{"formula": "MgAu14Al", "sg": "P4/mmm", "case": "Mg_Au^{0} (site 4 of 5), 32-atom supercell, referenced to the pure elements", "xc": "PBEsol", "formation enthalpy [eV]": -0.9}
{"formula": "Y3CuAl5", "sg": "P-62m", "xc": "LDA", "electronic density of states near the Fermi level (within about 0.2 eV) [states/eV per atom]": 0.432}
{"formula": "PtIBrCl", "sg": "C2", "xc": "PET-OMat-S+D3(BJ) (machine-learned potential)", "B0 [GPa]": 19}
{"formula": "IrTe5", "case": "(010)-oriented slab, film thickness ~8 Å", "xc": "LDA", "electronic density of states near the Fermi level (within about 0.2 eV) [states/eV per atom]": 0.588}
{"formula": "Ta4Al3", "sg": "P6/mmm", "case": "N_i^{0}, cell size N_atoms = 28", "xc": "MGGAC", "electronic density of states near the Fermi level (within about 0.4 eV) [states/eV per atom]": 0.598}
{"formula": "Sn3PtS6Te2", "sg": "Cm", "xc": "HSE06", "theoretical largest energy gap near the Fermi level [eV]": 0.597, "theoretical HOMO-LUMO energy gap ΔEHL [eV]": 0.597}
{"formula": "tetragonal copper cadmium germanium selenide", "case": "Na_Ge, sublattice concentration 1/4", "xc": "r2SCAN+SOC", "energy of substitution [eV]": 0.6}
{"formula": "TiMo2NbSe8", "sg": "Pmm2", "case": "P substituting for Se (next to 1 Mo and 2 Ti), 1 in 16", "xc": "rVV10", "electronic density of states near the Fermi level (within about 0.4 eV) [states/eV per atom]": 0.521}
{"formula": "WMn4Ru", "sg": "F-43m", "xc": "LDA", "remark": "doubtful: the average over energy may be far from the value at the Fermi level itself, and can even change the other way", "electronic density of states near the Fermi level (within about 0.4 eV) [states/eV per atom]": 1.280}
{"formula": "MgIn8", "case": "(001) film, about 10 Å thick, with Al for the outermost In", "xc": "GAM", "work function φ [eV]": 3.9}
{"formula": "TaMo2Se6", "sg": "Cm", "xc": "r2SCAN+D3(BJ)", "unit-cell edge length a [Å]": 17.48, "b-axis lattice constant [Å]": 3.363, "unit cell dimension c [Å]": 6.668, "crystallographic density Dx [g/cm3]": 7.507, "mean NN distance [Å]": 2.535, "∠(a, c) of the conventional cell [°]": 107.1}
{"formula": "ordered Zr2.5Ti0.5Pt2Ni", "sg": "Pm", "xc": "r2SCAN", "theoretical VBM–CBM gap [eV]": 0.0}